Calculated properties

* Ir(111) with adsorbed HCOOH and no other surface species or termination layer, coverage 0.98 per nm², intact: rev-vdW-DF2 shortest bond from adsorbate O to surface Ir 2.18 Å